DFT results

MgZn2-type CdCu2 by r²SCAN => plasma frequency along the a axis 7.3 eV, c-axis plasma frequency 6.6 eV